First-principles data

The (010) surface of Sc-Ni-Ga compound Sc6NiGa5 in Cmmm (6.9 Å thick film) was studied in r2SCAN, where its surface energy per unit area equals 1.26 J m-2.